First-principles data

With HSE06, we obtain for tetragonal Sr4Li3AgTe4F4 (space group I-42m) an energy of mixing from SrLiTeF and SrAgTeF in the P4/nmm structure of -4.801 meV/atom.

Calculations on tetragonal Sr4LiAg3Te4F4 (space group I-42m) with HSE06 yield an energy of mixing from SrLiTeF and SrAgTeF in the P4/nmm structure of -3.972 meV/atom.